Computed values

According to HSE, substitutional In on the Zn site (site 1 of 3) in Ba2PdZn4Ge3 in C222 (1 in 12) has a DOS within ~0.4 eV of E_F of 0.206 states/eV per atom. At the LDA level, Sc4SbBi3 in P2/c shows a DOS within ~0.4 eV of E_F of 0.221 states/eV per atom. According to optB88-vdW, Sc5TeSe5 in P-1 has a DOS within ~0.4 eV of E_F of 0.509 states/eV per atom. At the r²SCAN level, the neutral Pd vacancy (site 5 of 7) in Pd13In3 in Amm2 (32-atom cell) shows a DOS within ~0.4 eV of E_F of 0.741 states/eV per atom. At the r²SCAN level, Mn substituting for V in VPt4 in C2/m (1 in 6) (remark: doubtful) shows a DOS within ~0.4 eV of E_F of 1.055 states/eV per atom, a near-E_F spin polarization of 11.71 %, a net spin magnetization integrated over the cell of 2.522 μB and a largest atomic spin magnetic moment of 4.025 μB. According to HISS, TiSnPt2Se8 in P3m1 has a DOS within ~0.4 eV of E_F of 0.077 states/eV per atom. At the LDA level, substitutional Y on the Lu site in LuAuAl in P31m (1 in 9) shows a DOS within ~0.4 eV of E_F of 0.505 states/eV per atom. At the HSE level, BaAgGa6 in P4/mmm (remark: doubtful: the average over energy may be far from the value at the Fermi level itself, and can even change the other way) shows a DOS within ~0.4 eV of E_F of 0.260 states/eV per atom.